Relaxed structures from a DFT study of S on Sb's site at the Sb core of the 90° Shockley partial in GaSb (F-43m)

They can include metastable forms and reference structures, such as a clean host or a free molecule. Learned potentials proposed many of the starting structures, and made any amorphous part.

The defect in the dipole's cell (Ga288SSb287, charge -1), relaxed in r2SCAN:
576
Lattice="21.2393 -21.3152 0.0118 23.7565 21.3152 -0.032 0 0 17.3492" pbc="T T T"
Sb 22.134 -18.209 0.035
Ga 24.606 -17.31 0.026
Sb 24.496 -14.652 0.017
Sb 16.978 -14.639 0.02
Ga 19.487 -13.75 0.021
Ga 26.96 -13.719 0.008
Sb 11.88 -11.108 0.023
Sb 19.445 -11.087 0.015
Sb 26.92 -11.078 0.003
Ga 21.955 -10.205 0.01
Sb 29.422 -7.566 -0.006
Sb 21.979 -7.545 0.01
Ga 24.486 -6.654 0.004
Ga 31.91 -6.699 0.019
Ga 9.299 -6.626 0.023
Ga 16.976 -6.643 0.007
Sb 9.206 -3.96 0.028
Sb 17.099 -3.98 0.001
Ga 4.142 -3.115 0.033
Ga 19.649 -3.102 0.007
Sb 20.007 -0.455 0.005
Sb 41.377 -0.461 -0.011
Ga 22.523 0.461 -0.01
Sb 22.862 3.108 -0.003
Sb 38.356 3.055 0.013
Sb 15.52 3.241 0.001
Ga 33.086 3.858 0.009
Ga 25.397 3.997 -0.011
Ga 40.849 4.016 0.006
Ga 17.997 4.069 0.002
Sb 33.107 6.562 -0.003
Sb 18.065 6.704 0
Sb 25.51 6.656 -0.004
Ga 28.041 7.518 -0.005
Ga 35.63 7.506 -0.007
Ga 20.552 7.575 -0.001
Sb 20.569 10.223 0.003
Sb 28.069 10.187 -0.002
Ga 15.603 11.061 0.006
Ga 23.062 11.106 -0.002
Ga 30.589 11.071 0
Sb 15.576 13.694 0.039
Sb 30.555 13.747 -0.005
Sb 23.016 13.761 0
Ga 18.044 14.597 -0.015
Ga 25.513 14.643 -0.001
Sb 25.4 17.302 -0.001
Ga 20.366 18.187 -0.017
Ga 34.449 -3.259 0.143
Sb 3.793 -0.455 0.127
Ga 1.262 0.449 0.081
Ga 8.597 0.428 0.089
Ga 14.943 0.683 0.345
Sb 34.964 -0.682 0.559
Ga 12.656 0.668 1.345
Sb 13.225 -3.859 2.01
Sb 37.552 -0.641 1.958
Sb 11.881 3.161 2.026
Sb 30.624 -11.1 2.145
Ga 13.169 -6.549 2.1
Ga 30.788 -3.15 2.149
Sb 31.057 -0.498 2.092
Ga 26.264 0.451 2.121
Ga 7.036 4.051 2.129
Ga 14.288 4.163 2.128
Ga 9.418 7.589 2.098
Sb 18.391 -18.197 2.195
Ga 20.88 -17.298 2.197
Sb 20.754 -14.644 2.186
Sb 28.193 -14.625 2.158
Ga 15.657 -13.8 2.187
Ga 23.246 -13.758 2.18
Sb 15.65 -11.109 2.177
Sb 23.199 -11.103 2.175
Ga 33.12 -10.281 2.154
Ga 10.623 -10.171 2.194
Ga 18.173 -10.208 2.186
Ga 25.687 -10.205 2.174
Sb 33.105 -7.659 2.162
Sb 25.708 -7.554 2.17
Sb 10.632 -7.471 2.184
Sb 18.207 -7.533 2.191
Ga 20.735 -6.656 2.18
Ga 28.201 -6.673 2.159
Sb 5.449 -3.985 2.209
Sb 20.873 -3.993 2.181
Sb 28.298 -4.021 2.155
Ga 37.979 -3.248 2.166
Ga 23.407 -3.095 2.158
Ga 7.955 -3.028 2.242
Ga 15.855 -3.038 2.15
Sb 16.408 -0.421 2.248
Sb 23.715 -0.444 2.164
Ga 18.901 0.456 2.205
Ga 42.497 0.464 2.18
Sb 34.286 2.989 2.243
Sb 4.604 3.095 2.183
Sb 19.154 3.112 2.173
Sb 26.643 3.094 2.153
Ga 36.932 3.845 2.164
Ga 29.227 3.923 2.156
Ga 21.655 4.006 2.174
Sb 29.309 6.606 2.158
Sb 36.887 6.559 2.159
Sb 21.766 6.665 2.171
Sb 14.349 6.775 2.156
Ga 31.852 7.479 2.182
Ga 16.844 7.578 2.17
Ga 24.273 7.552 2.17
Sb 16.845 10.21 2.178
Sb 24.305 10.213 2.171
Sb 31.873 10.178 2.17
Ga 19.322 11.105 2.171
Ga 26.818 11.091 2.172
Sb 19.273 13.751 2.175
Sb 26.785 13.759 2.172
Ga 21.751 14.641 2.168
Ga 29.295 14.661 2.173
Sb 21.619 17.292 2.159
Ga 24.096 18.188 2.16
Sb 23.766 20.849 2.185
Ga 35.582 -6.819 2.25
Sb 35.549 -4.201 2.319
Ga 5.091 0.451 2.276
Sb 7.68 -0.363 2.431
Ga 33.528 0.417 2.473
Sb 12.668 -0.376 3.876
Ga 12.075 -2.973 4.232
Ga 10.676 4.106 4.226
Sb 24.483 -14.661 4.349
Ga 26.959 -13.771 4.34
Sb 19.444 -11.102 4.347
Sb 26.904 -11.126 4.337
Ga 29.383 -10.252 4.318
Ga 14.393 -10.159 4.335
Ga 21.951 -10.217 4.343
Sb 21.982 -7.558 4.341
Sb 29.372 -7.622 4.326
Sb 14.408 -7.464 4.308
Ga 31.866 -6.833 4.323
Ga 24.483 -6.658 4.335
Sb 31.869 -4.222 4.316
Sb 24.605 -4.003 4.331
Ga 27.107 -3.105 4.324
Sb 27.397 -0.459 4.321
Sb 41.201 -0.462 4.288
Ga 29.915 0.385 4.303
Ga 38.607 0.437 4.285
Sb 15.434 3.12 4.279
Sb 22.879 3.104 4.339
Sb 38.317 3.091 4.327
Sb 8.211 3.223 4.331
Ga 17.924 3.995 4.334
Ga 25.416 3.991 4.337
Ga 40.841 3.996 4.319
Sb 10.659 6.733 4.25
Sb 18.033 6.65 4.337
Sb 25.527 6.656 4.334
Ga 20.522 7.548 4.337
Ga 28.064 7.517 4.339
Ga 35.633 7.501 4.335
Ga 13.13 7.601 4.331
Sb 13.117 10.219 4.331
Sb 20.547 10.204 4.341
Sb 28.098 10.2 4.335
Ga 23.041 11.094 4.339
Ga 30.62 11.113 4.34
Sb 22.997 13.752 4.34
Sb 30.622 13.809 4.334
Ga 25.493 14.632 4.335
Sb 25.362 17.289 4.334
Ga 20.38 18.203 4.333
Sb 22.134 -18.21 4.363
Ga 24.608 -17.311 4.36
Sb 16.971 -14.656 4.351
Ga 19.481 -13.765 4.351
Sb 11.883 -11.111 4.356
Ga 16.954 -6.604 4.357
Ga 9.385 -6.508 4.363
Sb 39.175 -4.047 4.379
Sb 17.052 -3.931 4.367
Sb 9.409 -3.796 4.367
Ga 4.097 -3.129 4.363
Ga 19.631 -3.082 4.351
Sb 3.746 -0.467 4.37
Sb 19.979 -0.433 4.428
Ga 1.231 0.448 4.359
Ga 15.149 0.444 4.394
Ga 22.528 0.454 4.37
Sb 30.45 3.019 4.357
Ga 33.062 3.883 4.423
Sb 33.099 6.577 4.385
Ga 15.612 11.047 4.36
Sb 15.584 13.672 4.396
Ga 18.032 14.622 4.353
Ga 34.286 -3.276 4.462
Ga 8.795 0.657 4.702
Sb 33.817 -0.687 4.885
Ga 11.076 0.653 5.705
Sb 31.223 -0.676 6.346
Sb 11.824 3.144 6.377
Ga 9.427 7.568 6.438
Sb 18.369 -18.202 6.525
Ga 20.865 -17.312 6.526
Sb 20.744 -14.653 6.524
Sb 28.188 -14.621 6.523
Ga 23.238 -13.771 6.519
Ga 15.71 -13.741 6.519
Sb 15.677 -11.07 6.5
Sb 23.187 -11.114 6.515
Sb 30.626 -11.113 6.481
Ga 33.113 -10.259 6.507
Ga 10.625 -10.176 6.527
Ga 18.197 -10.193 6.514
Ga 25.675 -10.222 6.502
Sb 25.688 -7.573 6.504
Sb 33.095 -7.642 6.508
Sb 10.632 -7.478 6.528
Sb 18.227 -7.53 6.507
Ga 20.751 -6.654 6.509
Ga 28.177 -6.704 6.494
Ga 13.165 -6.552 6.497
Sb 28.25 -4.061 6.499
Sb 5.423 -4.016 6.517
Sb 20.886 -3.997 6.509
Sb 13.214 -3.859 6.486
Ga 30.742 -3.27 6.499
Ga 7.917 -3.056 6.514
Ga 23.418 -3.101 6.514
Ga 37.911 -3.15 6.539
Sb 23.748 -0.453 6.522
Sb 37.6 -0.494 6.538
Ga 26.261 0.457 6.514
Ga 42.45 0.452 6.478
Sb 4.598 3.106 6.519
Sb 19.125 3.1 6.508
Sb 26.645 3.098 6.517
Ga 29.225 3.93 6.539
Ga 14.305 4.024 6.469
Ga 21.64 3.991 6.501
Ga 37.04 3.994 6.521
Ga 7.044 4.06 6.526
Sb 29.308 6.61 6.522
Sb 14.325 6.677 6.492
Sb 21.758 6.653 6.502
Sb 36.957 6.661 6.505
Ga 16.816 7.537 6.508
Ga 24.267 7.54 6.5
Ga 31.845 7.498 6.55
Sb 16.834 10.178 6.527
Sb 24.3 10.202 6.501
Sb 31.87 10.19 6.52
Ga 19.311 11.091 6.513
Ga 26.812 11.079 6.5
Sb 19.269 13.743 6.521
Sb 26.774 13.744 6.498
Ga 29.28 14.638 6.495
Ga 21.745 14.651 6.508
Sb 21.616 17.309 6.517
Ga 24.098 18.201 6.508
Sb 23.772 20.863 6.496
Ga 35.567 -6.77 6.56
Sb 35.505 -4.144 6.611
Ga 15.809 -2.998 6.556
Sb 7.337 -0.439 6.621
Ga 4.857 0.444 6.567
Ga 18.667 0.459 6.586
Sb 34.533 3.045 6.561
Sb 16.064 -0.336 6.741
Ga 35.139 0.454 6.854
Sb 11.071 -0.411 8.211
Ga 29.385 -10.246 8.646
Sb 14.442 -7.512 8.643
Ga 11.707 -3.006 8.558
Sb 27.517 -0.465 8.642
Ga 10.69 4.093 8.563
Sb 10.649 6.722 8.61
Sb 22.122 -18.213 8.699
Ga 24.595 -17.319 8.695
Sb 24.484 -14.665 8.689
Sb 16.99 -14.625 8.693
Ga 19.495 -13.744 8.694
Ga 26.948 -13.738 8.679
Sb 11.885 -11.1 8.699
Sb 19.45 -11.081 8.69
Sb 26.899 -11.103 8.674
Ga 14.407 -10.19 8.673
Ga 21.957 -10.203 8.685
Sb 29.377 -7.617 8.66
Sb 21.98 -7.544 8.685
Ga 31.864 -6.797 8.669
Ga 24.485 -6.656 8.676
Ga 9.301 -6.627 8.697
Ga 16.98 -6.639 8.678
Sb 31.903 -4.195 8.707
Sb 9.208 -3.962 8.7
Sb 17.101 -3.977 8.672
Sb 24.628 -4 8.693
Sb 39.123 -4.028 8.725
Ga 4.141 -3.111 8.7
Ga 19.652 -3.101 8.677
Ga 27.145 -3.098 8.686
Sb 20.003 -0.454 8.678
Sb 41.312 -0.45 8.687
Ga 30.136 0.294 8.683
Ga 1.237 0.444 8.722
Ga 22.518 0.459 8.664
Ga 38.798 0.466 8.684
Sb 30.53 2.974 8.682
Sb 8.273 3.109 8.665
Sb 22.86 3.105 8.674
Sb 38.365 3.113 8.686
Sb 15.518 3.243 8.677
Ga 33.155 3.812 8.736
Ga 25.394 3.996 8.676
Ga 40.863 4.027 8.67
Ga 17.997 4.065 8.678
Sb 33.13 6.533 8.703
Sb 18.065 6.699 8.678
Sb 25.509 6.656 8.674
Ga 28.04 7.52 8.679
Ga 35.642 7.517 8.678
Ga 13.124 7.591 8.659
Ga 20.551 7.574 8.671
Sb 13.106 10.226 8.675
Sb 20.57 10.222 8.675
Sb 28.07 10.189 8.675
Ga 15.599 11.065 8.691
Ga 23.06 11.11 8.67
Ga 30.589 11.075 8.687
Sb 15.567 13.7 8.712
Sb 30.556 13.75 8.674
Sb 23.015 13.766 8.671
Ga 18.022 14.638 8.685
Ga 25.512 14.648 8.668
Sb 25.4 17.307 8.666
Ga 20.348 18.202 8.69
Ga 34.318 -3.18 8.758
Sb 3.777 -0.453 8.784
Ga 8.6 0.428 8.761
Sb 33.842 -0.599 8.907
Ga 14.942 0.684 9.019
Ga 12.656 0.668 10.02
Sb 13.223 -3.86 10.684
Sb 11.88 3.161 10.702
Sb 28.194 -14.618 10.832
Sb 30.626 -11.088 10.817
Ga 25.681 -10.22 10.849
Sb 25.685 -7.575 10.847
Ga 28.172 -6.718 10.827
Ga 13.17 -6.55 10.775
Ga 23.389 -3.088 10.844
Ga 15.852 -3.041 10.821
Sb 23.7 -0.439 10.844
Ga 26.246 0.451 10.791
Ga 42.53 0.478 10.835
Sb 19.15 3.109 10.848
Sb 26.653 3.093 10.831
Ga 29.244 3.929 10.83
Ga 21.649 4.005 10.845
Ga 7.035 4.056 10.803
Ga 14.289 4.159 10.809
Sb 29.314 6.61 10.836
Sb 21.765 6.662 10.841
Sb 36.957 6.653 10.844
Sb 14.352 6.77 10.842
Ga 9.421 7.597 10.776
Ga 16.846 7.577 10.847
Ga 24.268 7.557 10.84
Sb 24.305 10.217 10.841
Ga 19.326 11.103 10.843
Ga 26.815 11.102 10.84
Sb 19.279 13.75 10.842
Sb 26.786 13.767 10.841
Ga 21.756 14.646 10.841
Ga 29.295 14.67 10.846
Sb 21.635 17.298 10.837
Ga 24.11 18.193 10.833
Sb 23.787 20.855 10.845
Sb 18.394 -18.186 10.87
Ga 20.882 -17.296 10.87
Sb 20.757 -14.642 10.862
Ga 23.247 -13.762 10.856
Ga 15.71 -13.741 10.866
Sb 15.676 -11.068 10.853
Sb 23.195 -11.109 10.852
Ga 10.626 -10.171 10.872
Ga 18.194 -10.182 10.861
Ga 33.109 -10.232 10.867
Sb 33.093 -7.588 10.86
Sb 10.633 -7.471 10.861
Sb 18.216 -7.515 10.866
Ga 35.574 -6.744 10.891
Ga 20.741 -6.646 10.856
Sb 28.283 -4.084 10.875
Sb 35.441 -4.116 10.941
Sb 5.451 -3.978 10.878
Sb 20.863 -3.985 10.862
Ga 30.771 -3.231 10.896
Ga 37.881 -3.125 10.909
Ga 7.958 -3.026 10.913
Sb 31.286 -0.649 10.896
Sb 37.618 -0.473 10.87
Sb 16.405 -0.424 10.92
Ga 5.086 0.454 10.937
Ga 18.896 0.453 10.878
Sb 34.553 2.978 10.905
Sb 4.601 3.1 10.853
Ga 37.045 3.983 10.861
Ga 31.865 7.466 10.867
Sb 16.849 10.211 10.854
Sb 31.879 10.17 10.85
Ga 35.069 0.331 11.026
Sb 7.676 -0.361 11.098
Sb 12.666 -0.377 12.551
Ga 12.074 -2.974 12.907
Ga 29.907 0.373 12.911
Ga 10.676 4.109 12.902
Sb 10.66 6.739 12.927
Sb 22.138 -18.198 13.039
Ga 24.614 -17.298 13.036
Sb 16.999 -14.629 13.032
Sb 24.498 -14.644 13.025
Ga 19.502 -13.747 13.032
Ga 26.976 -13.744 13.016
Sb 11.884 -11.111 13.037
Sb 19.454 -11.088 13.025
Sb 26.933 -11.09 13.013
Ga 14.395 -10.157 13.013
Ga 21.959 -10.21 13.021
Ga 29.424 -10.208 12.994
Sb 21.982 -7.553 13.019
Sb 29.402 -7.555 13.003
Sb 14.406 -7.462 12.985
Ga 24.481 -6.658 13.014
Ga 31.879 -6.655 13.016
Ga 16.952 -6.602 13.034
Ga 9.385 -6.505 13.038
S 31.878 -4.193 13.008
Sb 24.592 -4.005 13.011
Sb 39.186 -4.04 13.02
Sb 17.04 -3.93 13.043
Sb 9.408 -3.793 13.042
Ga 4.108 -3.123 13.035
Ga 19.614 -3.08 13.028
Ga 27.09 -3.113 13.005
Sb 3.76 -0.461 13.039
Sb 27.393 -0.47 12.973
Sb 41.373 -0.442 13.013
Ga 1.253 0.46 13.024
Ga 22.511 0.46 13.042
Ga 38.873 0.485 12.96
Sb 30.485 2.997 13.002
Sb 15.437 3.109 12.953
Sb 22.871 3.108 13.01
Sb 38.382 3.117 13.021
Sb 8.21 3.228 13.006
Ga 17.924 3.992 13.01
Ga 25.405 4 12.996
Ga 40.877 4.029 13.012
Sb 33.128 6.507 13.037
Sb 18.037 6.647 13.011
Sb 25.522 6.664 13.002
Ga 20.526 7.541 13.008
Ga 28.054 7.539 12.996
Ga 35.64 7.502 13.014
Ga 13.13 7.61 13.01
Sb 13.121 10.236 13.013
Sb 20.556 10.195 13.007
Sb 28.094 10.216 13.003
Ga 15.614 11.077 13.022
Ga 23.047 11.093 13.01
Ga 30.62 11.122 13.007
Sb 15.582 13.71 13.037
Sb 23.006 13.75 13.009
Sb 30.621 13.816 13.006
Ga 18.044 14.628 13.013
Ga 25.499 14.635 13.007
Sb 25.377 17.293 13.005
Ga 20.397 18.209 13.007
Ga 34.156 -3.284 13.111
Sb 19.968 -0.433 13.105
Ga 15.15 0.436 13.07
Ga 33.147 3.774 13.054
Sb 33.858 -0.653 13.299
Ga 8.789 0.659 13.374
Ga 11.072 0.652 14.377
Sb 31.248 -0.634 14.928
Ga 30.81 -3.232 15.035
Sb 11.824 3.142 15.05
Sb 28.309 -4.075 15.131
Ga 37.916 -3.135 15.148
Sb 37.723 -0.475 15.11
Ga 14.307 4.014 15.14
Ga 29.212 3.964 15.141
Ga 9.433 7.581 15.114
Sb 18.39 -18.195 15.218
Ga 20.879 -17.301 15.213
Sb 20.757 -14.644 15.204
Sb 28.194 -14.609 15.199
Ga 15.703 -13.752 15.193
Ga 23.249 -13.762 15.198
Sb 15.672 -11.078 15.177
Sb 23.197 -11.106 15.191
Sb 30.633 -11.093 15.161
Ga 10.623 -10.174 15.201
Ga 18.192 -10.197 15.19
Ga 25.686 -10.215 15.179
Ga 33.103 -10.202 15.164
Sb 25.692 -7.568 15.182
Sb 33.101 -7.556 15.182
Sb 10.63 -7.477 15.204
Sb 18.222 -7.533 15.184
Ga 35.599 -6.762 15.228
Ga 20.745 -6.656 15.186
Ga 28.182 -6.709 15.18
Ga 13.163 -6.553 15.175
Sb 35.488 -4.139 15.234
Sb 5.423 -4.013 15.194
Sb 20.869 -3.998 15.182
Sb 13.21 -3.86 15.164
Ga 7.917 -3.054 15.19
Ga 23.395 -3.099 15.182
Ga 15.804 -3 15.236
Sb 23.736 -0.452 15.187
Ga 4.856 0.449 15.248
Ga 26.247 0.468 15.153
Ga 42.574 0.47 15.179
Sb 4.6 3.113 15.196
Sb 19.125 3.1 15.184
Sb 26.639 3.107 15.165
Ga 21.639 3.993 15.175
Ga 37.041 3.957 15.199
Ga 7.046 4.069 15.202
Sb 29.301 6.634 15.167
Sb 36.951 6.634 15.182
Sb 14.332 6.665 15.157
Sb 21.759 6.655 15.177
Ga 16.817 7.544 15.175
Ga 24.267 7.542 15.172
Ga 31.849 7.49 15.175
Sb 16.837 10.189 15.187
Sb 24.301 10.203 15.176
Sb 31.871 10.186 15.175
Ga 19.322 11.077 15.175
Ga 26.811 11.082 15.173
Sb 19.286 13.724 15.171
Sb 26.774 13.746 15.174
Ga 21.759 14.642 15.179
Ga 29.28 14.641 15.169
Sb 21.644 17.298 15.176
Ga 24.121 18.2 15.18
Sb 23.854 20.869 15.191
Sb 7.336 -0.436 15.297
Ga 18.664 0.459 15.266
Sb 34.536 2.969 15.255
Sb 16.063 -0.34 15.419
Ga 35.201 0.344 15.385
Sb 11.069 -0.411 16.886
Ga 11.705 -3.004 17.236
Ga 30.065 0.386 17.176
Ga 10.69 4.092 17.235
Ga 14.401 -10.198 17.349
Ga 29.409 -10.208 17.331
Sb 14.439 -7.518 17.32
Sb 31.958 -4.06 17.304
Sb 39.156 -4.081 17.311
Sb 24.634 -3.998 17.335
Ga 27.158 -3.102 17.315
Sb 27.49 -0.461 17.277
Ga 38.879 0.419 17.285
Sb 30.476 3.033 17.292
Sb 8.273 3.109 17.339
Sb 10.65 6.72 17.282
Ga 13.126 7.586 17.31
Sb 13.111 10.22 17.309
